reaction CH<sub>3</sub>C(O)CCHC(CCH)CH(CH)CH<sub>2</sub>* + O* → CH<sub>3</sub>C(O)CCHC(CCH)CH(C)CH<sub>2</sub>* + OH* on the Ru(10-15) surface
functional: harmonic transition-state theory on optB88-vdW//rev-vdW-DF2
remark: the same calculation in rev-vdW-DF2 missed its lab check on barriers
log10 of the forward rate constant in s⁻¹ at 200 °C, per site at unit coverages: -1.7
log10 of the forward rate constant in s⁻¹ at 300 °C, per site at unit coverages: 1.0
log10 of the forward rate constant in s⁻¹ at 400 °C, per site at unit coverages: 2.8
log10 of the reverse reaction rate per site in s⁻¹ at unit coverages and 300 °C: 3.5

α-cristobalite SiO2(101) with 4.9 single silanols per nm², reaction O-GaMe2* + O → O-GaMe(CH2)* + OH (hydrogen abstraction by a radical; following O-H* + GaMe3 → O-GaMe2* + CH4; the grafted Ga is bonded to one O and one OH of the surface), 1.63 nm² cell
functional: r2SCAN+rVV10
remark: not checked against measurements; no other adsorption site was searched
reactant E<sub>ad</sub> (negative for exothermic adsorption): -0.41 eV

Si(001)-(2×1):H surface with SB steps of the rebonded type, bare only at the reaction site, reaction SiH3Cl(g) → SiH3* + Cl* (dissociative adsorption) at two neighbouring rebonded atoms at a step's foot (bare Si and bare Si), 4.73 nm² simulation cell
functional: transition-state theory on r2SCAN+rVV10
remark: this method missed its lab check on barriers
common logarithm of the barrier-crossing frequency per free site, in s⁻¹, from the gas at 1 Torr and 400 °C: 2.3
common logarithm of the barrier-crossing frequency per free site, in s⁻¹, from the gas at 1 Torr and 600 °C: 2.3
common logarithm of the barrier-crossing frequency per free site, in s⁻¹, from the gas at 1 Torr and 800 °C: 2.3
common logarithm of the barrier-crossing frequency per free site, in s⁻¹, from the gas at 1 Torr and 1000 °C: 2.4
lg(k/s⁻¹), adsorbed state → TS, at 400 °C: 10.0
lg(k/s⁻¹), adsorbed state → TS, at 600 °C: 10.3

4H-SiC (space group P63mc), interstitial Co, 4H polytype, charge +1, spin 1, about C3v symmetry, nucleus: Co with 6 C at 2.12 to 2.29 Å and 6 Si at 2.12 to 2.53 Å, part of the defect and with the most spin
functional: r2SCAN on HSE06 geometries
Voronoi spin population of the atom: 1.592 electrons

amorphous InGaZnO4, O atom (bonded to 2 Ga; to 3 Ga without the defect; 1.71 Å from the defect) at interstitial H (charge -1; as a hydroxyl; nearest metals Zn at 2.3 Å, Ga at 2.3 Å, Ga at 2.5 Å, Ga at 2.6 Å and Zn at 2.9 Å)
functional: LAK on r2SCAN geometries
remark: such values missed their lab check; a learned potential made the glass; it may ionize in a larger cell; metals trap two of the electrons, and in HSE06 such forms are almost never as stable as charge +1
¹⁷O quadrupole coupling C_Q (eQV_zz/h): -4.31 MHz

(La, Ga) co-substituted perovskite CaTiO<sub>3</sub> (2 La on Ca sites and 2 Ga on Ti sites per 8 formula units), one quasi-random cell, stress-free, space group Pm
functional: r2SCAN+rVV10
remark: not checked against measurements
average bond length at the Ga sites: 1.978 Å
shortest Ga bond length: 1.953 Å
Ga effective coordination number: 6
maximum displacement of gallium atoms from their ideal sites: 0.02 Å
maximum displacement of oxygen atoms from their ideal sites: 0.45 Å

Pt (space group Fm-3m), freestanding 3.05-nm-thick (110)-oriented thin film, 22 monolayers, 300 K, transport along [001]
functional: r2SCAN on rescaled PBEsol geometries
remark: not checked against measurements
Sharvin conductance per unit width with E<sub>F</sub> shifted by -0.2 eV: 66.7 G₀/nm
Sharvin conductance per unit width with E<sub>F</sub> shifted by -0.1 eV: 69.2 G₀/nm
Sharvin conductance per unit width with E<sub>F</sub> shifted by +0.1 eV: 54.4 G₀/nm
Sharvin conductance per unit width with E<sub>F</sub> shifted by +0.2 eV: 44.7 G₀/nm

SiO<sub>2</sub>-covered Si(001) (model #2), interstitial H (charge -1; 2.5 Å into the Si from the interface; nearest its centre are H at 0.0 Å, Si at 1.6 Å and O at 2.3 Å) in a stack
functional: PBEsol on HSE06 geometries
remark: atoms' shifts narrowly missed their lab check; one small model of the interface
defect-induced initial-state ΔE<sub>B</sub>(Si 2p) for one atom at a distance of 1.6 Å from the defect center: -0.86 eV
defect-induced initial-state ΔE<sub>B</sub>(O 1s) for one atom at a distance of 2.3 Å from the defect center: -0.80 eV
defect-induced initial-state ΔE<sub>B</sub>(O 1s) for one atom at a distance of 2.4 Å from the defect center: -0.33 eV
initial-state Si 2p BE shift due to the defect for the atom with the lower of 2 distinct values 2.6 Å from its center: -0.67 eV
defect-induced Si 2p XPS binding energy shift in the initial-state approximation for the one atom of the higher-valued of 2 types located 2.6 Å from the center of the defect: -0.22 eV
initial-state Si 2p BE shift due to the defect for the atom with the lower of 2 distinct values 2.8 Å from its center: -0.54 eV